{"compound": "SrZn2PSb", "space_group": "P3m1", "method": "PET-OMAD-S (machine-learned potential)", "volume [Å³ per atom]": 23.0}